1. HZO (HfZrO$_{4}$) (Pc, #7), Sc-H pair (Sc$_{Hf}$–H$_{i}$), net spin 1 μB at charge +1 and 0 μB at charge 0, in a metastable form at charge +1: HISS (remark: the host also self-traps holes; such barriers missed their lab check, and real ones can be far lower) classical capture barrier from the configuration-coordinate curves (hole capture at charge 0) 0.02 eV, Marcus capture barrier (hole capture at charge 0) 0.02 eV
2. wurtzite aluminum nitride, Al-site K (K$_{Al}$), charge +1, spin 3/2, about C3v symmetry, nucleus: K with 5 N at 2.33 to 2.92 Å, part of the defect, 2.33 Å from the atom with the most spin: PBEsol on HSE06 geometries (remark: a state with opposed spins is lower; the ground state is unsure; the isotropic part lacks core polarization) isotropic ³⁹K hyperfine coupling a 3.16 MHz, axial ³⁹K hyperfine coupling b (A∥ = a + 2b) -1.07 MHz
3. HfO$_{2}$ (monoclinic, P21/c), clamped to the polar phase's (101) plane at +3% biaxial strain, in its own lowest orientation: DFT-r2SCAN (remark: not checked against measurements) energy relative to the polar Pca21 film -61.6 meV per formula unit
4. wurtzite zinc(II) oxide, S-S pair (S$_{O}$–S$_{O}$), charge +1, spin 1/2, about Cs symmetry, nucleus: Zn with 3 O at 1.93 to 1.94 Å and 1 S at 2.34 Å, 2.34 Å from the atom with the most spin, mean of 2 alike: DFT-HSE06 (remark: this charge is never the stable one; the isotropic part lacks core polarization) principal ⁶⁷Zn hyperfine value (smallest in size) 2.21 MHz, principal ⁶⁷Zn hyperfine value (middle in size) -9.96 MHz, principal ⁶⁷Zn hyperfine value (largest in size) -12.4 MHz
5. the reaction MoCp2Cl2* + H* → MoCp2Cl* + HCl* on Mo(110) precovered with 11.4 H per nm², 1.75 nm² cell: rev-vdW-DF2 (remark: this method missed its lab check on clean surfaces' barriers; a lower path, on which other bonds change too, may exist; the clean surface was searched harder than the layer; only an estimate, as no saddle converged; it binds differently on the clean surface; the clean surface's cell may differ in width; the clean surface's value is doubtful) energy of the transition state less that on the clean surface, both relative to the gas 0.80 eV
6. tetragonal strontium titanium oxide, Ti-site Ag (Ag$_{Ti}$), charge -2, spin 1/2, about Ci symmetry, nucleus: Sr with 12 O at 2.54 to 3.13 Å, 3.41 Å from the atom with the most spin, mean of 4 alike: DD-PBE0 on HSE06 geometries (remark: some of the distortion may be the host's own) quadrupole coupling eQVzz/h of ⁸⁷Sr -17.9 MHz, net spin on the atom (in its Voronoi cell) -0.001 electrons
7. interstitial H in the near-interface region of the HfO$_{2}$/GaN(0001) system, 1.2 Å into the GaN from interface 1, the Ga face, (0001), of GaN against HfO2, bonded to 1 N at charge +1, bonded to 1 Ga + 1 Hf at charge -1, Fermi level at the VBM of GaN, against H2 molecules: HISS (remark: one site in one model; its depth differs with its charge; not checked against measurements) formation energy (charge -1) 3.43 eV
8. diamond cubic silicon, Zn-Ni pair (Zn$_{Si}$–Ni$_{i}$), charge -1, spin 1/2, about Cs symmetry, nucleus: Ni with 5 Si at 2.30 to 2.34 Å and 1 Zn at 2.38 Å, part of the defect and with the most spin: DFT-HSE06 (remark: transition-metal guests' couplings missed their lab check; much of the isotropic part may be the PAW potential's error; the orbital term is left out, and may be large) principal ⁶¹Ni hyperfine value (smallest in size) 12.3 MHz, principal ⁶¹Ni hyperfine value (middle in size) 16.6 MHz, principal ⁶¹Ni hyperfine value (largest in size) 133 MHz, core-polarization part of the isotropic ⁶¹Ni hyperfine coupling 39.5 MHz
9. extra Co atom in organosilicate glass (SiCOH) with one methyl group to three Si, charge +1, Fermi level at mid-gap, mean over cells' lowest sites: PBEsol on r2SCAN geometries (remark: not checked against measurements; the glass is a bond-switching model) solution energy (against bulk Co) 3.68 eV, solution energy (against a free Co atom) -2.14 eV
10. reaction Ir(hfac)(CO)2(g) + 9/7 (CH3)3CNH2(g) → Ir(s) + 24/7 C2H2(g) + 9/7 HCN(g) + 4 CO(g) + 1/2 H2(g) + 6 HF(g), hfac: hexafluoroacetylacetonate: optB88-vdW//rev-vdW-DF2 (remark: this method missed its lab check, putting depositions too far uphill) electronic reaction energy 12.74 eV, reaction free energy with each gas at 1 bar (200 °C) 2.06 eV, reaction free energy with each gas at 1 bar (300 °C) 0.08 eV, reaction free energy with each gas at 1 bar (400 °C) -1.91 eV
11. monolayer of MoS2, then modified (S replaced by Cl: 1.4 per nm²), recoil ejection of MoCl from the surface, kick along the outward normal to the group MoCl as a whole with ligands that it shared with its neighbours, which has 5 Mo-S and 2 Cl-Mo bonds to the surface and whose Mo lies 1.77 Å below the highest atom, 1.40 nm² cell at 0 K, one trajectory after a recoil of 15.32 eV: r2SCAN molecular dynamics rise of the MoCl (at 119.5 fs) 3.55 Å, rise of the MoCl (at 145.48 fs) 4.08 Å, rise of the MoCl (at 170.59 fs) 4.51 Å, rise of the MoCl (at 203.83 fs) 5.01 Å, rise of the MoCl (at 242.3 fs) 5.50 Å, rise of the MoCl (at 289.01 fs) 6.02 Å
12. α-quartz SiO2 (P3221), Ga on Si's site next to Zr on Si's site, net spin 1 μB at charge 0 and 0 μB at charge -1: DFT-HSE06 (remark: the pair isn't bound at some charges; such energies were too low in their lab check) vertical emission energy if radiative (electron capture at charge 0) 4.53 eV, vertical photoionization energy (electron release from charge -1) 7.31 eV, vertical emission energy if radiative (hole capture at charge -1) 0.51 eV, vertical photoionization energy (hole release from charge 0) 3.30 eV
13. surface reaction Si$_{2}$H$_{6}$* → SiH$_{3}$SiH$_{2}$* + H* on silicon-terminated NiSi$_{2}$(111) precovered with 5.2 CH$_{2}$CHCH$_{2}$/nm², 1.15 nm² cell: harmonic transition-state theory on r2SCAN+rVV10//rev-vdW-DF2 (remark: the same calculation in rev-vdW-DF2 missed its lab check on clean surfaces' barriers; the layer has a lower arrangement that the search missed; the surface itself rearranges; counts from the reactant's rearranged layer; the search may have missed a lower arrangement of the layer) log10 of the reaction probability per collision from the gas (300 °C, if the layer doesn't block it) -12.1
14. cubic indium sesquioxide, In-site Mg (Mg$_{In}$), on the In site with 6 O neighbours at a mean 2.19 Å, net spin 2 μB at charge +1 and 1 μB at charge 0: HISS (remark: the same atoms are lower as another defect) mass-weighted displacement ΔQ between the charge states (+1/0) 5.51 amu^½ Å, largest displacement of an atom between the charge states (+1/0) 0.29 Å
15. o-Hf$_{0.5}$Zr$_{0.5}$O$_{2}$(100) on a-SiO$_{2}$, Zr atom (bonded to 6 O at 2.05 to 2.22 Å and 1 Cl at 2.40 Å; bonded to the added Cl; 1.7 Å into the orthorhombic Hf0.5Zr0.5O2 from the interface) at an O vacancy with added Cl (charge +1; 0.6 Å into the orthorhombic Hf0.5Zr0.5O2 from the interface) in a stack: DFT-HSE06 (remark: one small model of the interface; the alloy is an ordered stand-in) intrinsic-atomic-orbital (IAO) charge of Zr (ground state) 1.48 e
16. 3C-SiC (F-43m), interstitial N, net spin 1 μB at charge +2 and 0 μB at charge +1: DFT-r2SCAN (remark: the spin is unsure; a lower electronic state was found; such energies were too low in their lab check) vertical emission energy if radiative (electron capture at charge +2) 1.14 eV, vertical photoionization energy (hole release from charge +2) 0.59 eV